Simulation summary

According to SevenNet-0 (machine-learned potential), CdYPd (P-62m) has a bulk elastic modulus of 77 GPa.
At the DFT-PBEsol level, Ba2ZrRuO6 (P4/mmm) (remark: not the ground state; doubtful) shows a maximum local spin moment of 0.476 Bohr magnetons.
According to r2SCAN+rVV10, In3B4N7 (Cm) (at p = 2 GPa) has a lattice constant a of 7.780 Å, a unit-cell edge length b of 6.147 Å, a unit-cell edge length c of 7.744 Å, a crystallographic density Dx of 5.006 g/cm3 and an average nearest-neighbor distance of 1.570 Å.
According to MACE-MPA-0 (machine-learned potential), TiW2 (Cmmm) (+1.5% biaxial strain in the (001) plane) has a strain energy Es of 7.978 meV atom⁻¹ and an average in-plane stress (tensile positive) of 5.148 GPa.
At the RPBE level, Nb2F (Fmmm) shows an electronic density of states near the Fermi level (within about 0.2 eV) of 0.558 states/eV per atom and a mean carrier speed at the Fermi energy of 5.266 10⁵ m/s.
At the PBE+D4 level, wurtzite AlP (P63mc) shows an average ε∞ of 8.201. Experimentally, AlP (cubic, F-43m) has an electronic permittivity of 7.6.
At the GW (G0W0 from PBE) level, antifluorite Li2Se (Fm-3m) shows a calculated min. direct gap of 5.152 eV.
According to PBE+U, MgFeTi2O6 (P1) has a ΔHf of -3.06 eV/atom.